Computed values

According to GGA-PBEsol, IrCu2Al (space group I4/mmm) has an elastic tensor component C13 of 165.7 GPa, an elastic tensor component C33 of 243.7 GPa, an elastic tensor component C44 of 78.13 GPa, an orientationally averaged unscreened plasma frequency of 5.809 eV, a basal-plane Drude plasma energy ħω_p of 5.602 eV and an intraband plasma frequency ωp (E ∥ c) of 6.203 eV. At the GGA-PBEsol level, Zn5HgS6 (space group P3m1) shows an elastic tensor component C13 of 47.77 GPa, an elastic tensor component C33 of 141.3 GPa, an elastic tensor component C44 of 25.71 GPa, a ν_VRH of 0.323, a longitudinal wave speed cL in a polycrystal of 4.802 km/s and an isotropic aggregate VS of 2.454 km/s. According to GGA-PBEsol, Cd3Zn2Te5 (space group I-4m2) has an elastic tensor component C13 of 37.45 GPa, an elastic tensor component C33 of 59.49 GPa, an elastic tensor component C44 of 23.10 GPa, a ν_VRH of 0.329, a longitudinal wave speed cL in a polycrystal of 3.403 km/s and an isotropic aggregate VS of 1.716 km/s. According to GGA-PBEsol, Zn2HgBeTe4 (space group I-4) has an elastic tensor component C13 of 39.98 GPa, an elastic tensor component C33 of 70.78 GPa, an elastic tensor component C44 of 31.44 GPa, a ν_VRH of 0.296, a longitudinal wave speed cL in a polycrystal of 3.587 km/s and an isotropic aggregate VS of 1.930 km/s. According to r²SCAN, ordered LaCl1.5I1.5 (space group P-6) has an elastic tensor component C13 of 27.60 GPa, an elastic tensor component C33 of 58.55 GPa, an elastic tensor component C44 of 20.89 GPa, a ν_VRH of 0.280, a longitudinal wave speed cL in a polycrystal of 3.217 km/s and an isotropic aggregate VS of 1.779 km/s. At the r²SCAN level, AlGa2In2P5 (space group I-4m2) shows an elastic tensor component C13 of 59.36 GPa, an elastic tensor component C33 of 120.9 GPa, an elastic tensor component C44 of 58.22 GPa, a ν_VRH of 0.261, a HV (empirical estimate) of 6.853 GPa and a longitudinal wave speed cL in a polycrystal of 5.855 km/s. According to HSE06+D3(BJ), Sn3S2Se4 (space group P3m1) has an elastic tensor component C13 of 17.36 GPa, an elastic tensor component C33 of 40.01 GPa, an elastic tensor component C44 of 13.72 GPa and a ν_VRH of 0.244. According to HSE, ordered Ti0.5Zr0.5Cu (space group P4mm) has an elastic tensor component C13 of 101.7 GPa, an elastic tensor component C33 of 188.0 GPa, an elastic tensor component C44 of 72.91 GPa, a ν_VRH of 0.295, a longitudinal wave speed cL in a polycrystal of 5.442 km/s and an isotropic aggregate VS of 2.937 km/s. According to GGA-PBEsol, V2CGe (space group R3m) has an elastic tensor component C13 of 145.9 GPa, an elastic tensor component C33 of 330.5 GPa, an elastic tensor component C44 of 153.5 GPa, an orientationally averaged unscreened plasma frequency of 4.323 eV, a basal-plane Drude plasma energy ħω_p of 4.685 eV and an intraband plasma frequency ωp (E ∥ c) of 3.487 eV. According to GGA-PBEsol, PbMgSSe (space group R3m) has an elastic tensor component C13 of 46.45 GPa, an elastic tensor component C33 of 104.1 GPa, an elastic tensor component C44 of 41.68 GPa, a ν_VRH of 0.280, a longitudinal wave speed cL in a polycrystal of 4.144 km/s and an isotropic aggregate VS of 2.292 km/s. According to GGA-PBEsol, Al2AuZr (space group P4/mmm) has an elastic tensor component C13 of 86.82 GPa, an elastic tensor component C33 of 194.3 GPa, an elastic tensor component C44 of 77.63 GPa, a ν_VRH of 0.275, a longitudinal wave speed cL in a polycrystal of 5.157 km/s and an isotropic aggregate VS of 2.874 km/s. According to GGA-PBEsol, ZnHgGe2O6 (space group R3) has an elastic tensor component C13 of 104.8 GPa, an elastic tensor component C33 of 289.9 GPa, an elastic tensor component C44 of 81.58 GPa, a ν_VRH of 0.283, a longitudinal wave speed cL in a polycrystal of 6.218 km/s and an isotropic aggregate VS of 3.421 km/s. At the GGA-PBEsol level, Ga2AlPSb2 (space group I-4m2) shows an elastic tensor component C13 of 43.83 GPa, an elastic tensor component C33 of 95.22 GPa, an elastic tensor component C44 of 41.92 GPa, a ν_VRH of 0.260, a HV (empirical estimate) of 5.189 GPa and a longitudinal wave speed cL in a polycrystal of 4.726 km/s. According to GGA-PBEsol, AgNiSc2 (space group P4/mmm) has an elastic tensor component C13 of 87.19 GPa, an elastic tensor component C33 of 124.8 GPa, an elastic tensor component C44 of 43.95 GPa, an orientationally averaged unscreened plasma frequency of 5.382 eV, a basal-plane Drude plasma energy ħω_p of 5.410 eV and an intraband plasma frequency ωp (E ∥ c) of 5.325 eV. According to GGA-PBEsol, ZnAu2Pt (space group I-4m2) has an elastic tensor component C13 of 163.7 GPa, an elastic tensor component C33 of 229.2 GPa, an elastic tensor component C44 of 44.97 GPa, an orientationally averaged unscreened plasma frequency of 6.743 eV, a basal-plane Drude plasma energy ħω_p of 5.854 eV and an intraband plasma frequency ωp (E ∥ c) of 8.238 eV. According to HSE, AuNi2Sn (space group P4/mmm) has an elastic tensor component C13 of 149.8 GPa, an elastic tensor component C33 of 194.8 GPa, an elastic tensor component C44 of 86.09 GPa, a ν_VRH of 0.365, a longitudinal wave speed cL in a polycrystal of 4.272 km/s and an isotropic aggregate VS of 1.970 km/s. At the GGA-PBEsol level, Lu2SiSe (space group P4/mmm) shows an elastic tensor component C13 of 18.38 GPa, an elastic tensor component C33 of 217.9 GPa, an elastic tensor component C44 of 37.18 GPa, an orientationally averaged unscreened plasma frequency of 3.287 eV, a basal-plane Drude plasma energy ħω_p of 3.230 eV and an intraband plasma frequency ωp (E ∥ c) of 3.398 eV. According to GGA-PBEsol, HfTiZnIn (space group P4mm) has an elastic tensor component C13 of 89.93 GPa, an elastic tensor component C33 of 157.5 GPa, an elastic tensor component C44 of 82.20 GPa, an orientationally averaged unscreened plasma frequency of 3.716 eV, a basal-plane Drude plasma energy ħω_p of 4.256 eV and a ⟨ρλ⟩ (orientational average) of 12.70 10⁻¹⁶ Ω m². According to GGA-PBEsol, Ga3La2Eu (space group P4/mmm) has an elastic tensor component C13 of 44.80 GPa, an elastic tensor component C33 of 69.20 GPa, an elastic tensor component C44 of 39.61 GPa, a largest atomic spin magnetic moment of 6.760 μB, a ν_VRH of 0.284 and a longitudinal wave speed cL in a polycrystal of 3.532 km/s. At the GGA-PBEsol level, MgLiRbSe2 (space group I-4m2) shows an elastic tensor component C13 of 12.11 GPa, an elastic tensor component C33 of 37.63 GPa, an elastic tensor component C44 of 8.47 GPa, a ν_VRH of 0.259, a longitudinal wave speed cL in a polycrystal of 3.446 km/s and an isotropic aggregate VS of 1.966 km/s. According to GGA-PBEsol, LiAlS2 (space group P3m1) has an elastic tensor component C13 of 24.50 GPa, an elastic tensor component C33 of 117.0 GPa, an elastic tensor component C44 of 2.14 GPa and a ν_VRH of 0.374. According to HSE, Ni2ZrSc (space group P4/mmm) has an elastic tensor component C13 of 76.14 GPa, an elastic tensor component C33 of 181.2 GPa, an elastic tensor component C44 of 36.25 GPa, a ν_VRH of 0.326, a longitudinal wave speed cL in a polycrystal of 5.262 km/s and an isotropic aggregate VS of 2.671 km/s. According to rev-vdW-DF2, Bi2S2Se (space group R-3m) has an elastic tensor component C13 of 24.85 GPa, an elastic tensor component C33 of 45.14 GPa, an elastic tensor component C44 of 27.89 GPa and a ν_VRH of 0.247. At the GGA-PBEsol level, BaCsP (space group P4/nmm) shows an elastic tensor component C13 of 10.31 GPa, an elastic tensor component C33 of 34.00 GPa, an elastic tensor component C44 of 4.89 GPa, a ν_VRH of 0.323, a longitudinal wave speed cL in a polycrystal of 2.728 km/s and an isotropic aggregate VS of 1.395 km/s.